Calculated properties

| compound | case | theory | remark | base-10 logarithm of the forward reaction rate constant (s⁻¹) from the adsorbed complex at 100 °C | base-10 logarithm of the forward reaction rate constant (s⁻¹) from the adsorbed complex at 200 °C | base-10 logarithm of the forward reaction rate constant (s⁻¹) from the adsorbed complex at 300 °C | base-10 logarithm of the forward reaction rate constant (s⁻¹) from the adsorbed complex at 400 °C |
|---|---|---|---|---|---|---|---|
| hydroxylated α-cristobalite SiO2(101) (single silanols, 4.9 OH/nm²) | reaction O-Sn(NMe2)3* + N2H4 → O-Sn(NMe2)2(NHNH2)* + HNMe2 (co-reactant's ligand exchange; following O-H* + Sn(NMe2)4 → O-Sn(NMe2)3* + HNMe2; the grafted Sn is bonded to one O of the surface), periodic cell with a 1.63 nm² cross section | transition-state theory on HSE06-D3(BJ)//r²SCAN+rVV10 with a ωB97M-V cluster correction | r2SCAN+rVV10 missed its lab check on barriers; a barrierless path may exist; the products lie above the transition state | 11.4 | 11.7 | 11.9 | 12.0 |